Q: What does r2SCAN+rVV10 with HSE06 band edges give for strontium oxide (100) deposited on arsenic telluride (001), lattice match 2?
A: The valence offset (film less substrate) is -1.51 eV and the conduction offset (film less substrate) is 2.60 eV.